Compound	Case	Functional	Remark	Result
gaseous S(NEtMe)2	name: bis(ethylmethylamido)sulfur	CCSD(T)//ωB97X-D3(BJ)	not checked against measurements	vertical ionization energy 8.07 eV; adiabatic ionization energy 7.16 eV
gaseous Mg(EtCp)(OH)	name: (ethylcyclopentadienyl)(hydroxo)magnesium	r2SCAN-D4//ωB97X-D3(BJ)	not checked against measurements	vertical ionization energy 8.22 eV; adiabatic ionization energy 7.97 eV
gaseous WCl5(NMe3)	name: pentachloro(trimethylamine)tungsten	ωB97M-V//ωB97X-D3(BJ)	not checked against measurements; far from the other functionals	vertical ionization energy 8.37 eV; adiabatic ionization energy 8.19 eV; anion vertical detachment energy 3.62 eV